{"compound": "clean (110) facet of NiAl", "system": "ordered monolayer of the phosphonic acid C11H26NO3P (R-PO(OH)2 → RPO3H* + ½ H2, R = 11-aminoundecyl), 3.46 molecules per nm², 2 per cell", "method": "optB88-vdW on rev-vdW-DF2 geometries", "remark": "not checked against measurements", "reaction energy per molecule (from the uncoated surface and the gas, negative if favourable) [eV]": -3.71}
{"compound": "bare rutile TiO2(110)", "system": "ordered monolayer of the thiol C2H6S (R-SH → RS* + H*, R = ethyl, H* on a surface anion), 2.61 molecules per nm², 1 per cell", "method": "rev-vdW-DF2", "remark": "not checked against measurements; sensitive to the slab's thickness; protons moved, so the layer isn't quite the equation's product", "reaction energy per molecule (from the uncoated surface and the gas, negative if favourable) [eV]": -1.05, "reaction energy per area (from the uncoated surface and the gas, negative if favourable) [eV/nm²]": -2.7}
{"compound": "pristine (111) facet of Ir", "system": "ordered monolayer of the alkyne C10H18 (R-C≡CH → RCC* + ½ H2, R = octyl), 5.24 molecules per nm², 1 per cell", "method": "r2SCAN+rVV10 on rev-vdW-DF2 geometries", "remark": "not checked against measurements; a thicker slab probably binds a little more strongly", "reaction energy per molecule (from the uncoated surface and the gas, negative if favourable) [eV]": -2.25}
{"compound": "clean wz-ZnO(10-10) surface", "system": "ordered monolayer of the carboxylic acid C12H24O3 (R-COOH → RCOO* + H*, R = 11-hydroxyundecyl, H* on a surface anion), 4.47 molecules per nm², 3 per cell", "method": "BEEF-vdW on rev-vdW-DF2 geometries", "remark": "not checked against measurements", "reaction energy per molecule (from the uncoated surface and the gas, negative if favourable) [eV]": -2.56}
{"compound": "bare Re(0001)", "system": "ordered monolayer of the carboxylic acid C5H10O2 (R-COOH → RCOO* + ½ H2, R = butyl), 3.81 molecules per nm², 1 per cell", "method": "optB88-vdW on rev-vdW-DF2 geometries", "remark": "not checked against measurements", "reaction energy per molecule (from the uncoated surface and the gas, negative if favourable) [eV]": -1.94}
{"compound": "pristine (111) facet of Ni", "system": "ordered monolayer of the carboxylic acid C12H24O2 (R-COOH → RCOO* + ½ H2, R = undecyl), 3.85 molecules per nm², 1 per cell", "method": "r2SCAN+rVV10 on rev-vdW-DF2 geometries", "remark": "not checked against measurements", "reaction energy per molecule (from the uncoated surface and the gas, negative if favourable) [eV]": -2.03, "work function of the uncoated surface [eV]": 5.00}
{"compound": "clean (110) facet of RuAl", "system": "ordered monolayer of the phosphonic acid C7H9O3P (R-PO(OH)2 → RPO3H* + ½ H2, R = benzyl), 3.99 molecules per nm², 2 per cell", "method": "BEEF-vdW on rev-vdW-DF2 geometries", "remark": "not checked against measurements; r2SCAN+rVV10's magnetism here may be an artefact", "reaction energy per molecule (from the uncoated surface and the gas, negative if favourable) [eV]": -1.85, "work function of the uncoated surface [eV]": 4.91}
{"compound": "4H-SiC(0001), with one OH on each top Si atom", "system": "ordered monolayer of the silanetriol C12H12O3Si (O-H* + R-Si(OH)3 → O-Si(OH)2R* + H2O, R = biphenyl-4-yl), 4.07 molecules per nm², 2 per cell", "method": "optB88-vdW on rev-vdW-DF2 geometries", "remark": "not checked against measurements; on the hexagonally stacked one of this polytype's two terraces; the silanes aren't cross-linked", "reaction energy per molecule (from the uncoated surface and the gas, negative if favourable) [eV]": -1.11}
{"compound": "bare GaN(10-10)", "system": "ordered monolayer of the alcohol C10H5F17O (R-OH → RO* + H*, R = 1H,1H,2H,2H-perfluorodecyl, H* on a surface anion), 3.04 molecules per nm², 1 per cell", "method": "r2SCAN+rVV10 on rev-vdW-DF2 geometries", "remark": "not checked against measurements", "reaction energy per molecule (from the uncoated surface and the gas, negative if favourable) [eV]": -3.46}
{"compound": "pristine (110) facet of Cu", "system": "ordered monolayer of the thiol C8H18S (R-SH → RS* + ½ H2, R = octyl), 4.46 molecules per nm², 2 per cell", "method": "BEEF-vdW on rev-vdW-DF2 geometries", "remark": "not checked against measurements; without the metal adatoms that real thiolates bind; a thicker slab binds a little more weakly", "reaction energy per molecule (from the uncoated surface and the gas, negative if favourable) [eV]": -1.52}
{"compound": "uncoated beta-Ga2O3(010)", "system": "ordered monolayer of the amine C4H11N (R-NH2 → RNH2*, R = butyl), 2.91 molecules per nm², 2 per cell", "method": "optB88-vdW on rev-vdW-DF2 geometries", "remark": "not checked against measurements; the uncoated surface has a lower, rebuilt form; includes a rearrangement of the surface", "reaction energy per molecule (from the uncoated surface and the gas, negative if favourable) [eV]": -2.21}
{"compound": "clean (10-10) facet of AlN", "system": "ordered monolayer of the phosphonic acid C6H2F5O3P (R-PO(OH)2 → RPO3H* + H*, R = pentafluorophenyl, H* on a surface anion), 4.32 molecules per nm², 2 per cell", "method": "optB88-vdW on rev-vdW-DF2 geometries", "remark": "not checked against measurements; protons moved, so the layer isn't quite the equation's product; the molecules pull a cation off the surface, and may etch it", "reaction energy per molecule (from the uncoated surface and the gas, negative if favourable) [eV]": -6.24}
{"compound": "bare RuO2(110)", "system": "ordered monolayer of the amine C12H27N (R-NH2 → RNH2*, R = dodecyl), 3.4 molecules per nm², 2 per cell", "method": "rev-vdW-DF2", "remark": "not checked against measurements; r2SCAN+rVV10's magnetism here may be an artefact; without spin, though the layer may be magnetic", "reaction energy per molecule (from the uncoated surface and the gas, negative if favourable) [eV]": -2.82, "reaction energy per area (from the uncoated surface and the gas, negative if favourable) [eV/nm²]": -9.6}
{"compound": "bare rutile SnO2(110)", "system": "ordered monolayer of the sulfonic acid C4H10O3S (R-SO3H → RSO3* + H*, R = butyl, H* on a surface anion), 2.33 molecules per nm², 1 per cell", "method": "optB88-vdW on rev-vdW-DF2 geometries", "remark": "not checked against measurements; sensitive to the slab's thickness", "reaction energy per molecule (from the uncoated surface and the gas, negative if favourable) [eV]": -3.52}
{"compound": "pristine (111) facet of Pt", "system": "ordered monolayer of the carboxylic acid C12H22O2 (R-COOH → RCOO* + ½ H2, R = undec-10-enyl), 4.28 molecules per nm², 2 per cell", "method": "BEEF-vdW on rev-vdW-DF2 geometries", "remark": "not checked against measurements", "reaction energy per molecule (from the uncoated surface and the gas, negative if favourable) [eV]": -0.58, "work function of the uncoated surface [eV]": 5.92}
{"compound": "bare Ti(0001)", "system": "ordered monolayer of the amine C8H19N (R-NH2 → RNH2*, R = octyl), 4.49 molecules per nm², 1 per cell", "method": "BEEF-vdW on rev-vdW-DF2 geometries", "remark": "not checked against measurements; r2SCAN+rVV10's magnetism here may be an artefact; without spin, though the layer may be magnetic", "reaction energy per molecule (from the uncoated surface and the gas, negative if favourable) [eV]": -1.38}